{"compound": "zinc-blende ZnSe", "space_group": "F-43m", "system": "Al on Zn's site next to a vacancy of Zn, charge -1, atom: Se with 3 Zn at 2.38 to 2.39 Å, 2.3 Å from the defect", "method": "HSE06 ΔSCF on r2SCAN geometries", "remark": "such values missed their lab check, which had only other elements", "Se 3d core-electron binding energy shift (ΔCEBE) relative to the pristine lattice [eV]": -1.13}